CrRuIr2 in P4/mmm / DFT (PBEsol) / DOS within ~0.2 eV of E_F: 0.860 states/eV per atom / Fermi-surface average of v_F: 5.134 10⁵ m/s / spin polarization near the Fermi level: 26.95 % / Hill shear modulus: 224.1 GPa / modulus of elasticity (Hill average): 550.8 GPa / C11: 545.7 GPa
MgLi2SiS4 in I-42m / DFT (PBEsol) (remark: without LO-TO splitting) / ω_max(Γ): 526 cm⁻¹
ordered Ag3Al0.5Ga1.5 in No. 8 / TM (remark: doubtful: it includes the strain energy of another functional's geometry) / formation energy: -0.03 eV atom⁻¹
C8H5ClN4 in No. 2, pressure: 1.5 GPa / r2SCAN+D3(BJ) / effective mass of electrons: 1.49 m₀